Simulation summary

amorphous In-Ga oxide (In:Ga = 1:5), O atom (bonded to 3 Ga; 3.60 Å from the defect) at an O vacancy holding one H (charge +1; as H on metal; the missing O was bonded to 1 In and 2 Ga; nearest metals Ga at 1.7 Å, Ga at 1.8 Å, In at 2.6 Å, Ga at 3.3 Å and In at 3.7 Å) | LAK on r²SCAN geometries (remark: such values missed their lab check; a learned potential made the glass) | electric quadrupole coupling constant C_Q of the O-17 nucleus: 5.23 MHz
amorphous In-Ga-Zn-O (In:Ga:Zn = 1:2:1), O atom (bonded to 2 Ga and 2 Zn; 2.53 Å from the defect) at interstitial H (charge +1; as a hydroxyl; nearest metals Ga at 2.4 Å, Ga at 2.4 Å, Zn at 2.6 Å, Zn at 2.7 Å and In at 2.8 Å) | r2SCAN (remark: such values missed their lab check; a learned potential made the glass; the sign means little, as η is near 1) | electric quadrupole coupling constant C_Q of the O-17 nucleus: -1.30 MHz | EFG asymmetry parameter η: 0.99
amorphous In-Ga oxide (In:Ga = 1:2), O atom (bonded to 2 In and 1 Ga; 2.76 Å from the defect) at an O vacancy (charge 0; the missing O was bonded to 1 In and 2 Ga; nearest metals Ga at 1.7 Å, In at 1.8 Å, Ga at 2.4 Å, Ga at 3.4 Å and Ga at 3.4 Å) | HSE06 on r²SCAN geometries (remark: such values missed their lab check; a learned potential made the glass; it may ionize in a larger cell) | electric quadrupole coupling constant C_Q of the O-17 nucleus: 4.76 MHz
amorphous In-Zn oxide (In:Zn = 1:1), O atom (bonded to 3 In and 1 Zn; 2.05 Å from the defect) at interstitial H (charge +1; as a hydroxyl; nearest metals In at 2.6 Å, In at 2.7 Å, In at 2.7 Å, In at 2.8 Å and In at 2.9 Å) | LAK on r²SCAN geometries (remark: such values missed their lab check; a learned potential made the glass) | electric quadrupole coupling constant C_Q of the O-17 nucleus: -2.52 MHz
amorphous Ga2O3, O atom (bonded to 3 Ga; 3.65 Å from the defect) at an O vacancy holding one H (charge -1; as H on metal; the missing O was bonded to 3 Ga; nearest metals Ga at 1.6 Å, Ga at 1.9 Å, Ga at 2.1 Å, Ga at 3.2 Å and Ga at 3.4 Å) | HSE06 on r²SCAN geometries (remark: such values missed their lab check; a learned potential made the glass; metals trap two of the electrons) | electric quadrupole coupling constant C_Q of the O-17 nucleus: 5.69 MHz
amorphous Ga-Zn mixed oxide with a molar Ga-to-Zn ratio of 1:5, O atom (bonded to 4 Zn; 3.72 Å from the defect) at an O vacancy (charge 0; the missing O was bonded to 1 Ga and 2 Zn; nearest metals Ga at 1.5 Å, Zn at 1.5 Å, Zn at 2.2 Å, Zn at 3.2 Å and Zn at 3.6 Å) | r2SCAN (remark: such values missed their lab check; a learned potential made the glass) | electric quadrupole coupling constant C_Q of the O-17 nucleus: 1.63 MHz | EFG asymmetry parameter η: 0.55
amorphous In-Ga mixed oxide with a molar In-to-Ga ratio of 1:1, O atom (bonded to 2 In and 1 Ga at 1.84 to 2.11 Å), non-defective cell, melt-quench realization 7 | r2SCAN (remark: such values missed their lab check; a learned potential made the glass) | electric quadrupole coupling constant C_Q of the O-17 nucleus: 4.16 MHz | EFG asymmetry parameter η: 0.74
amorphous In-Zn mixed oxide with a molar In-to-Zn ratio of 2:1, O atom (bonded to 3 In and 1 Zn; 3.72 Å from the defect) at an O vacancy holding two H (charge +2; as one H on metal and a hydroxyl; the missing O was bonded to 4 In; nearest metals In at 1.9 Å, In at 2.4 Å, In at 2.5 Å, In at 2.9 Å and Zn at 3.5 Å) | LAK on r²SCAN geometries (remark: such values missed their lab check; a learned potential made the glass) | electric quadrupole coupling constant C_Q of the O-17 nucleus: 1.86 MHz
amorphous In-Ga-Zn-O (In:Ga:Zn = 2:1:2), O atom (bonded to 2 In and 1 Zn; 3.36 Å from the defect) at interstitial H (charge +1; as a hydroxyl; nearest metals In at 2.6 Å, In at 2.7 Å, Ga at 2.7 Å, In at 2.8 Å and In at 3.0 Å) | r2SCAN (remark: such values missed their lab check; a learned potential made the glass) | electric quadrupole coupling constant C_Q of the O-17 nucleus: 5.01 MHz | EFG asymmetry parameter η: 0.11
amorphous In-Ga-Zn-O (In:Ga:Zn = 3:2:1), O atom (bonded to 4 In; 3.63 Å from the defect) at interstitial H (charge -1; as H on metal; nearest metals Ga at 1.6 Å, Ga at 2.9 Å, In at 3.0 Å, Zn at 3.5 Å and Ga at 3.5 Å) | HSE06 on r²SCAN geometries (remark: such values missed their lab check; a learned potential made the glass; usually not the lowest form at this charge) | electric quadrupole coupling constant C_Q of the O-17 nucleus: 3.30 MHz
amorphous In-Zn mixed oxide with a molar In-to-Zn ratio of 1:2, O atom (bonded to 4 Zn at 1.97 to 2.03 Å), non-defective cell, melt-quench realization 4 | HSE06 on r²SCAN geometries (remark: such values missed their lab check; a learned potential made the glass) | electric quadrupole coupling constant C_Q of the O-17 nucleus: -2.34 MHz
amorphous In-Ga-Zn-O (In:Ga:Zn = 1:4:1), O atom (bonded to 2 Ga and 1 Zn; 3.00 Å from the defect) (the higher in coupling of 2 such) at an O vacancy holding one H (charge +1; as H on metal; the missing O was bonded to 1 In, 2 Ga and 1 Zn; nearest metals Ga at 1.8 Å, In at 2.3 Å, Ga at 2.8 Å, Zn at 2.9 Å and Zn at 3.2 Å) | r2SCAN (remark: such values missed their lab check; a learned potential made the glass) | electric quadrupole coupling constant C_Q of the O-17 nucleus: 5.78 MHz | EFG asymmetry parameter η: 0.58
amorphous In-Ga-Zn oxide (In:Ga:Zn = 3:1:1), O atom (of a hydroxyl; neighbours In at 2.18 Å (which has 6 O), In at 2.21 Å (6 O), In at 2.44 Å (6 O); H at 0.994 Å; 0.99 Å from the defect) at interstitial H (charge +1; as a hydroxyl; nearest metals Zn at 2.2 Å, In at 2.4 Å, In at 2.6 Å, Ga at 2.6 Å and In at 2.9 Å) | r2SCAN (remark: such values missed their lab check; a learned potential made the glass) | electric quadrupole coupling constant C_Q of the O-17 nucleus: 5.32 MHz | EFG asymmetry parameter η: 0.69
amorphous Ga-Zn mixed oxide with a molar Ga-to-Zn ratio of 1:2, O atom (bonded to 1 Ga and 3 Zn; 3.30 Å from the defect) at an O vacancy holding one H (charge +1; as H on metal; the missing O was bonded to 2 Ga and 1 Zn; nearest metals Zn at 1.9 Å, Ga at 2.0 Å, Ga at 2.4 Å, Zn at 3.2 Å and Ga at 3.3 Å) | LAK on r²SCAN geometries (remark: such values missed their lab check; a learned potential made the glass) | electric quadrupole coupling constant C_Q of the O-17 nucleus: 1.86 MHz
amorphous In-Ga-Zn-O (In:Ga:Zn = 4:1:1), O atom (bonded to 2 In and 2 Ga; 3.68 Å from the defect) at an O vacancy with one H 2.9 Å away (charge -1; as H on metal; the missing O was bonded to 3 In and 1 Zn; the metals nearest to the vacant site are In at 1.9 Å, In at 2.1 Å, Zn at 2.2 Å, In at 2.2 Å and In at 3.6 Å) | HSE06 on r²SCAN geometries (remark: such values missed their lab check; a learned potential made the glass; it may ionize in a larger cell; metals trap two of the electrons, and in HSE06 such forms are almost never as stable as charge +1) | electric quadrupole coupling constant C_Q of the O-17 nucleus: -2.36 MHz
amorphous In-Ga-Zn-O (In:Ga:Zn = 1:3:2), O atom (bonded to 2 Ga and 1 Zn; 1.94 Å from the defect) at interstitial H (charge -1; as a hydroxyl; nearest metals Ga at 2.3 Å, Zn at 2.4 Å, Zn at 2.7 Å, In at 2.8 Å and Ga at 2.8 Å) | HSE06 on r²SCAN geometries (remark: such values missed their lab check; a learned potential made the glass; metals trap two of the electrons, and in HSE06 such forms are almost never as stable as charge +1; includes a lasting rearrangement of the glass) | electric quadrupole coupling constant C_Q of the O-17 nucleus: 4.38 MHz
amorphous Ga-Zn oxide (Ga:Zn = 1:1), O atom (bonded to 2 Ga and 1 Zn at 1.83 to 1.98 Å), defect-free, quenched sample 7 | HSE06 on r²SCAN geometries (remark: such values missed their lab check; a learned potential made the glass) | electric quadrupole coupling constant C_Q of the O-17 nucleus: 5.78 MHz
amorphous In-Zn mixed oxide with a molar In-to-Zn ratio of 1:5, O atom (bonded to 1 In and 3 Zn at 1.95 to 2.18 Å), non-defective cell, melt-quench realization 4 | HSE06 on r²SCAN geometries (remark: such values missed their lab check; a learned potential made the glass) | electric quadrupole coupling constant C_Q of the O-17 nucleus: 0.46 MHz
amorphous In-Ga mixed oxide with a molar In-to-Ga ratio of 2:1, O atom (bonded to 2 In and 2 Ga; to 3 In and 2 Ga without the defect; 2.85 Å from the defect) at interstitial H (charge -1; as a hydroxyl; nearest metals Ga at 2.6 Å, In at 2.7 Å, In at 2.7 Å, In at 2.8 Å and Ga at 3.0 Å) | r2SCAN (remark: such values missed their lab check; a learned potential made the glass; it may ionize in a larger cell; metals trap two of the electrons, and in HSE06 such forms are almost never as stable as charge +1) | electric quadrupole coupling constant C_Q of the O-17 nucleus: -3.13 MHz | EFG asymmetry parameter η: 0.45
amorphous In-Ga oxide (In:Ga = 3:1), O atom (bonded to 3 In and 1 Ga; to 2 In and 2 Ga without the defect; 3.52 Å from the defect) at an O vacancy (charge +2; the missing O was bonded to 2 In and 2 Ga; nearest metals Ga at 2.3 Å, In at 2.3 Å, Ga at 2.4 Å, In at 2.6 Å and Ga at 3.4 Å) | HSE06 on r²SCAN geometries (remark: such values missed their lab check; a learned potential made the glass; includes a lasting rearrangement of the glass; the sign means little, as η is near 1) | electric quadrupole coupling constant C_Q of the O-17 nucleus: -2.71 MHz
amorphous In-Ga-Zn-O (In:Ga:Zn = 2:1:3), O atom (bonded to 1 In, 1 Ga and 2 Zn; 3.26 Å from the defect) at an O vacancy with one H 2.6 Å away (charge -1; as H on metal; the missing O was bonded to 3 In and 1 Zn; the metals nearest to the vacant site are In at 1.8 Å, Zn at 2.3 Å, In at 2.3 Å, In at 2.6 Å and Zn at 2.8 Å) | LAK on r²SCAN geometries (remark: such values missed their lab check; a learned potential made the glass; it may ionize in a larger cell; metals trap two of the electrons, and in HSE06 such forms are almost never as stable as charge +1) | electric quadrupole coupling constant C_Q of the O-17 nucleus: 2.57 MHz
amorphous InGaZnO4 (cooled at 270 K/ps), O atom (bonded to 1 In, 2 Ga and 1 Zn; to 2 In and 1 Ga without the defect; 2.57 Å from the defect) at an O vacancy with one H 3.6 Å away (charge -1; as H on metal; the missing O was bonded to 2 In and 1 Ga; the metals nearest to the vacant site are Zn at 1.5 Å, In at 1.9 Å, Zn at 2.1 Å, Zn at 2.6 Å and Ga at 3.0 Å) | LAK on r²SCAN geometries (remark: such values missed their lab check; a learned potential made the glass; metals trap two of the electrons, and in HSE06 such forms are almost never as stable as charge +1; includes a lasting rearrangement of the glass) | electric quadrupole coupling constant C_Q of the O-17 nucleus: -1.65 MHz
amorphous In-Zn oxide (In:Zn = 5:1), O atom (bonded to 3 In and 1 Zn at 2.03 to 2.24 Å), defect-free, quenched sample 7 | HSE06 on r²SCAN geometries (remark: such values missed their lab check; a learned potential made the glass) | electric quadrupole coupling constant C_Q of the O-17 nucleus: 2.97 MHz
amorphous In-Ga-Zn oxide (In:Ga:Zn = 2:3:1), O atom (bonded to 2 In and 1 Ga at 1.83 to 2.19 Å), defect-free, quenched sample 3 | HSE06 on r²SCAN geometries (remark: such values missed their lab check; a learned potential made the glass) | electric quadrupole coupling constant C_Q of the O-17 nucleus: -2.20 MHz